We ran hybrid DFT (HSE06) on iron on the aluminum site (FeAl) in α-Al2O3 [R-3c, no. 167] (charge -2, spin 3/2, about C3 symmetry, nucleus: Al with 6 O at 1.83 to 1.99 Å, 3.38 Å from the atom with the most spin, mean of 3 alike) (remark: the isotropic part lacks core polarization) and found that its principal ²⁷Al hyperfine value (smallest in size) is -0.15 MHz, its principal ²⁷Al hyperfine value (middle in size) is -0.27 MHz and its principal ²⁷Al hyperfine value (largest in size) is 1.39 MHz.
We ran hybrid DFT (HSE06) on Si on N's site in wurtzite AlN [P63mc] (charge +1, spin 1, about Cs symmetry, nucleus: Al with 4 N at 1.86 to 1.93 Å, 4.7 Å from the atom with the most spin, mean of 2 alike) (remark: the isotropic part lacks core polarization) and found that its principal ²⁷Al hyperfine value (smallest in size) is 4.46 MHz, its principal ²⁷Al hyperfine value (middle in size) is 4.67 MHz and its principal ²⁷Al hyperfine value (largest in size) is 7.48 MHz.